crystal; system; method; remark; result
SiH₃I(ads) → SiH₃(ads) + I(ads) on Si-terminated tetragonal WSi₂(112); -; RPBE//rev-vdW-DF2; the reactant is unbound in this method, so this means little; activation barrier from the adsorbed reactant 0.22 eV
reaction HCHO* → CH2* + O* on Si-terminated ZrSi2(021) (axes c < a < b); -; RPBE//rev-vdW-DF2; -; "activation barrier from the adsorbed reactant 0.84 eV; energy of the transition state relative to the gas-phase reactant -0.40 eV"
surface reaction BO(ads) → B(ads) + O(ads) on Al/Co-terminated CoAl(110); -; r²SCAN+rVV10//rev-vdW-DF2; "the same calculation in rev-vdW-DF2 missed its lab check; the slab's lower magnetic state isn't used"; activation barrier from the adsorbed reactant 1.49 eV
the reaction Al(Me-amd)(CH3)2* → Al(CH3)2* + Me-amd* on Cu(111); Me-amd: N,N'-dimethylacetamidinate; r²SCAN+rVV10//rev-vdW-DF2; "the same calculation in rev-vdW-DF2 missed its lab check; the top lies below the separated reactants or products"; "activation barrier from the adsorbed reactant 0.57 eV; energy of the transition state relative to the gas-phase reactant -0.82 eV"
elementary step cyclo[CH₂CH₂CH₂CH₂CH₂CH₂]* → cyclo[CH₂CH₂CH₂CH₂CH₂CH]* + H* on the N/Ti-terminated TiN(100) surface; -; RPBE//rev-vdW-DF2; the reactant is unbound in this method, so this means little; activation barrier from the adsorbed reactant 1.93 eV
*SiHI₂ → *SiI₂ + *H on CoSi₂(111) (Si-terminated); -; r²SCAN+rVV10//rev-vdW-DF2; the same calculation in rev-vdW-DF2 missed its lab check; activation barrier from the adsorbed reactant 0.24 eV
reaction MoCpN* → MoN* + (Cp)* on Mo/N-terminated β-Mo2N(001); -; optB88-vdW//rev-vdW-DF2; "the same calculation in rev-vdW-DF2 missed its lab check; DFT didn't follow the whole path"; activation barrier from the adsorbed reactant 0.90 eV
the reaction CH3CH2CH2C* → CH3CH2CHC* + H* on Al/Ir-terminated IrAl(110); -; RPBE//rev-vdW-DF2; -; activation barrier from the adsorbed reactant 0.95 eV
the reaction chain-C6* → 2 CCC* on Ru(10-15); chain-C6: a chain of bare carbon atoms; optB88-vdW//rev-vdW-DF2; the same calculation in rev-vdW-DF2 missed its lab check; activation barrier from the adsorbed reactant 1.03 eV
*SiH₂F → *SiH₂ + *F on Mo₃Si(110) (Si-terminated); -; optB88-vdW//rev-vdW-DF2; the same calculation in rev-vdW-DF2 missed its lab check; activation barrier from the adsorbed reactant 0.40 eV
reaction Ti(CH3CH(CH2)CH3)(N(CH3)2)2Cl* → Ti(N(CH3)2)2Cl* + CH3CH(CH2)CH3* on Al-terminated Al3Ti(110); -; r²SCAN+rVV10//rev-vdW-DF2; the same calculation in rev-vdW-DF2 missed its lab check; activation barrier from the adsorbed reactant 0.58 eV
elementary step CCO* + * → C2* + O* on Ir(111); -; RPBE//rev-vdW-DF2; -; activation barrier from the adsorbed reactant 3.51 eV